| crystal | system | method | remark | core-level Cl 2p3/2 binding-energy shift (relative to Cl bonded to Hf in gaseous HfCp2Cl2) [eV] |
|---|---|---|---|---|
| hydroxylated monoclinic HfO2 (-111) facet with 2.3 terminal OH and 2.3 μ-OH groups per nm² | Cl atom (bonded to Hf, and to Hf of the surface) of intact adsorbed HfCp2Cl2, 0.76 nm⁻² coverage | PBEsol ΔSCF on r2SCAN+rVV10 geometries | not checked against measurements | -0.81 |